Task: estimate the HSE06 ΔSCF on r2SCAN geometries result for the N<sub>O</sub>–Ta<sub>Hf</sub> center in HfZrO<sub>4</sub> (Pc) (polar orthorhombic phase, Hf and Zr in alternate (001) planes, charge 0, on the O site with 2 Hf at 2.13 to 2.25 Å and 2 Zr at 2.13 to 2.26 Å, atom: Ta with 1 N at 1.97 Å and 6 O at 1.98 to 2.22 Å, part of the defect) (remark: such values missed their lab check, which had only other elements; the frozen core may make Ta's shifts 10 to 20% too large).
Answer: core-level Ta 4f binding-energy shift (relative to Ta on Hf's site at charge +1) -0.86 eV